First-principles data

crystal & theory & remark & nearest-neighbour Si_ads–Ni_surf distance [Å] & nearest-neighbour I_ads–Si_surf distance [Å] & length of the longest I-Si bond within the adsorbed species [Å] & adsorbate Si–H bond length [Å] \\
\hline
SiHI2 adsorbate on the Ni/Si-terminated NiSi(111) facet & rev-vdW-DF2 & some starts fell apart, so it may be short-lived & 2.20 & 2.72 & 2.70 & 1.50 \\